Simulation summary

Formula  Case  Functional  Minimum Al bond length at the lowest-energy domain-wall site [Å]  QTAIM (Bader) net charge of Al at its lowest-energy position at the domain wall [e]  Smallest Al bond length, lower-energy domain [Å]  Al Bader charge in the more stable domain [e]
Al_Hf–V_O complex at the 180° (010) domain wall in orthorhombic Pca2_1 HfO2  with the tetragonal pattern reversed and the polar layers in register, which is locally Pbca, charge +1, defect at (0, 0, 0) and (-0.25, -0.25, 0.25) of the non-polar parent's cell, 3-fold O site, one defect per 53 Å² of wall  r2SCAN+rVV10  1.81  2.59  1.82  2.58
Al dopant on the Hf site at the 180° (010) domain wall in orthorhombic Pca2_1 Hf0.5Zr0.5O2  with the tetragonal pattern reversed and the polar layers in register, which is locally Pbca, cations ordered in planes that alternate along c, at +1% biaxial strain across the polar axis, charge -1, defect at (0, 0, 0) of the non-polar parent's cell, one defect per 53 Å² of wall  r2SCAN+rVV10  1.89  2.59  1.89  2.59